First-principles data

Task: estimate the r²SCAN result for the Lu1 P2 Ta1 (11-22) surface (P6₃/mmc, No. 194).
Answer: γ_surf 1.71 J/m^2

Q: What does r²SCAN give for F1 Mg3 N3 Nb1 (Pmmm, No. 47)?
A: The V/N is 10.3 A^3/atom.

Q: What does rev-vdW-DF2 give for Ge1 Sb1 Se1 (P-3m1, No. 164)?
A: The magnetic moment per atom is 0.00 μB/atom.

Q: What does HSE06 give for Ag1 Cs2 Ga1 In2 Te6 (C2/c, No. 15)?
A: The theoretical Eg^dir is 1.97 eV.

Task: estimate the r²SCAN result for Ruddlesden–Popper Sr₃Sn₂O₇ (Cmc2₁, No. 36).
Answer: E_f -2.58 eV per atom

Task: estimate the G0W0 with spin-orbit coupling result for ZnAu2O4 (I41/amd).
Answer: theoretical energy band gap 2.64 eV

Task: estimate the r²SCAN result for SnGeO3 (R-3).
Answer: elastic shear modulus 27 GPa and Young's modulus 64 GPa

Q: What does PBEsol, with HSE06's band energies give for As1 N3 Zn2 (Cmc2₁, No. 36) (carriers: electrons)?
A: The electron mobility μe along the most favorable axis, from full electron–phonon matrix elements is 860 cm2/V·s, the n-type weighted mobility μn(md*/m0)^(3/2) is 86 cm2/V·s, the momentum relaxation time τm of electrons is 100 fs, the abs(S) at ne = 10¹⁸ cm⁻³ (same model) is 260 uV/K, the share of electron resistivity from LA and TA phonon scattering (nearest 5%) is 5 % and the electron density-of-states effective mass (HSE06) is 0.23 m_e.

Q: What does r²SCAN give for the (110) surface of MnAg3 (P4/mmm)?
A: The γ_surf is 1.12 J/m^2.

Task: estimate the r²SCAN result for Cd1 Sb1 Sc1 Te1 (P6₃mc, No. 186).
Answer: V/N 30.2 A^3/atom

Task: estimate the r2SCAN+U result for Ba1 Mn4 O12 Sr3 (R-3m, No. 166).
Answer: E_f -2.48 eV per atom

Task: estimate the anisotropic Eliashberg theory in r2SCAN result for B4 H2 Mg3 (P-3m1, No. 164) (spin-orbit: if heavy).
Answer: anisotropic Eliashberg Tc (r2SCAN, with any spin-orbit correction) 39.2 K

Q: What does r²SCAN give for the Be1 Hf1 O3 (01-12) surface (R-3c, No. 167)?
A: The γ_surf is 1.33 J/m^2.

Task: estimate the r2SCAN+rVV10 result for magnesium indium selenide (R-3m, No. 166).
Answer: volumetric mass density 4.98 g/cm3, energy above the lowest-energy combination of other phases -11 meV/atom and cohesive energy per atom 3.47 eV per atom

Q: What does HSE06 give for Ba1 F1 N3 (P4/nmm, No. 129)?
A: The E_f is -1.26 eV per atom.

Q: What does HSE06 give for Cd3V2O8 (P21/c)?
A: The theoretical energy band gap is 4.43 eV.